Calculated properties

When the reaction CH3* → CH2* + H* (decomposition of an adsorbed fragment; the group's H moves to a surface C atom that is bonded to its site) at the two atoms of one dimer (C-CH3 and bare C) on otherwise H-covered diamond(001)-2×1 (cell cross-section 1.01 nm² parallel to the surface) is calculated with ωB97M-V//r2SCAN+rVV10 with a CCSD(T) cluster correction (remark: not checked against measurements), the Δ_rE is -0.29 eV.
When an O atom (bonded to 1 Ga and 2 Zn at 1.83 to 1.94 Å) in amorphous Ga-Zn oxide (Ga:Zn = 1:5) (defect-free, quenched sample 1) is calculated with r²SCAN (remark: such values missed their lab check; a learned potential made the glass), the ¹⁷O quadrupole coupling C_Q (eQV_zz/h) is 5.26 MHz and the η_Q is 0.80.
When 2H-WS2 (P63/mmc) with Nb on 2% of the W sites (3.7×10²⁰ cm⁻³) (bulk layered crystal, periodic array of neutral dopants, at the undoped r2SCAN+rVV10 lattice, no spin-orbit coupling) is calculated with TASK on r2SCAN+rVV10 geometries (remark: the same calculation in HSE06 missed its lab check), the optical effective mass of holes m*_opt is 0.693 m0 and the unscreened Drude plasma energy is 0.855 eV.
When O substituting for Se beside an empty Se site in the other Se sublayer of an unsupported 2H-MoSe2 monolayer is calculated with dielectric-dependent range-separated hybrid r2SCAN (remark: such values missed their lab check), the donor level (+/0) above E_v is 0.22 eV, the donor level (+/0) below E_c is 2.22 eV, the (+1/0) charge transition level relative to the vacuum level is -5.77 eV, the acceptor level (0/−) above E_v is 1.78 eV, the acceptor level (0/−) below E_c is 0.66 eV and the (0/-1) charge transition level relative to the vacuum level is -4.21 eV.
When Na on Zr's site in PbZrO3 (space group Pbam) (with the pure elements as reservoirs) is calculated with r2SCAN with HSE06 band edges (remark: not checked against measurements), the ΔH_f (E_F = E_VBM + E_g/2) is 6.47 eV and the defect charge state q (E_F at midgap) is -3 e.
When an extra Mg atom in hydrogenated amorphous silicon nitride (SiN:H) with 20% H (charge 0, mean over cells' lowest sites) is calculated with r²SCAN (remark: not checked against measurements; the glass is a bond-switching model; the guest binds to a flaw of the glass in some cells), the incorporation energy with respect to bulk Mg is -0.90 eV and the solution energy (atomic Mg reference) is -2.61 eV.
We ran binary-encounter-Bethe (BEB) theory on Hartree-Fock orbitals with an ωB97M-V threshold on gaseous H2S2 (name: disulfane) and found that its total electron-impact ionization cross section at the peak is 8.12 Å².
When calcium- and hafnium-codoped wurtzite Al0.67Sc0.33N, with 2.08% and 2.08% of cation sites occupied, respectively (relaxed lattice parameters and positions (zero stress), one Al30Sc16HfCaN48 SQS, no configurational averaging) is calculated with r2SCAN+rVV10, the effective coordination number of Hf is 4.2, the average bond length of Hf is 2.073 Å, the effective coordination number of N is 3.7 and the average bond length of N is 1.954 Å.
When O substituting for N in a stack of amorphous Al2O3 sandwiched between TiN(001) electrodes (4.2 Å into the electrode, measured from interface 1, bonded to 6×Ti, 8.6×10¹³/cm²) is calculated with r²SCAN (remark: one site in one model; only its sign was checked against measurements), the electron barrier shift (positive for an increase in effective work function) is 0.03 eV.
When the reaction Ru(chd)* → Ru* + chd* on Ru(0001) precovered with 1.9 C6H6 per nm² (1.59 nm² cell, chd: 1,3-cyclohexadiene) is calculated with rev-vdW-DF2 (remark: this method missed its lab check on clean surfaces' barriers; the saddle is mainly another motion than the bond's breaking), the activation energy from the adsorbed reactant is 2.34 eV and the reverse barrier referenced to the products adsorbed separately is 1.97 eV.
When a platinum atom occupying an aluminum lattice site in Al1 N1 (most stable geometry for each charge state) is calculated with HSE (remark: not checked against measurements), the relaxation volume for q = +1, E_F at the VBM is 5.4 Å3, the relaxation volume in charge state +1 with the Fermi level at the conduction band minimum is 12.4 Å3, the strain derivative of the defect formation energy, dE_f/dε, for biaxial tension in the (001) plane, q = +1, E_F at the VBM is -124 meV/% and the ∂E_form/∂ε for [100] uniaxial loading with free lateral relaxation, tensile strain positive, charge +1, Fermi energy at the VBM is -44 meV/%.
We ran rev-vdW-DF2//r2SCAN+rVV10 on the reaction Zr(C2H5)3* + F* + Zn(C2H5)2(g) → Zr(C2H5)4* + ZnF(C2H5)(g) at a top Zr atom (originally bonded to 6 F) on (100)-oriented β-ZrF4 surface (simulation cell with a 1.54 nm² cross-section parallel to the surface) (remark: not checked against measurements) and found that its ligand uptake energy (negative = exothermic) is 2.53 eV.